Calculated properties

crystal, space group, method, remark, energy of mixing from NbTe3 and NbSe3 in the P21/m structure [meV/atom]
Nb₂TeSe₅, "Pm, #6", HSE06+D3(BJ), doubtful: it includes the strain energy of another functional's geometry, 12.99